Calculated properties

Fe3GaCd2 (space group P4/mmm) was studied in SevenNet-l3i5 (machine-learned potential), where its V/N equals 15 Å³ per atom.
Within optPBE-vdW, Cu6InSn (space group P-6m2) (-1.5% biaxial strain in the (0001) plane) is found to have a V/N of 15 Å³ per atom.